Computed values

[r2SCAN+rVV10] Cd1 P1 Rb1 in P63/mmc: average Bader charge of Rb = 0.75 e, average Bader charge of Cd = 0.39 e, average Bader charge of P = -1.14 e
[r²SCAN] NaMg2TcN4 in Pmn21: average Bader charge of Na = 0.85 e, average Bader charge of Mg = 1.71 e, average Bader charge of Tc = 2.05 e, average Bader charge of N = -1.58 e
[r²SCAN] Cr1 S6 Y3 in Pnnm: average Bader charge of Y = 2.02 e, average Bader charge of Cr = 1.42 e, average Bader charge of S = -1.25 e
[r²SCAN] KLuP2S6 in P-1: average Bader charge of K = 0.84 e, average Bader charge of Lu = 2.02 e, average Bader charge of P = 1.36 e, average Bader charge of S = -0.93 e
[r²SCAN] Ca2 Cu3 Ir1 in R-3m: average Bader charge of Ca = 1.29 e, average Bader charge of Ir = -1.48 e, average Bader charge of Cu = -0.37 e
[r²SCAN] Bi1 O3 Sc1 in Pnma: average Bader charge of Bi = 1.88 e, average Bader charge of Sc = 2.11 e, average Bader charge of O = -1.33 e
[r²SCAN] I1 Li1 Na4 O6 in C2/m: average Bader charge of Na = 0.87 e, average Bader charge of Li = 0.91 e, average Bader charge of I = 3.57 e, average Bader charge of O = -1.33 e
[r²SCAN] Cs1 F4 Mg1 Rb1 in I4mm: average Bader charge of Cs = 0.90 e, average Bader charge of Rb = 0.89 e, average Bader charge of Mg = 1.79 e, average Bader charge of F = -0.90 e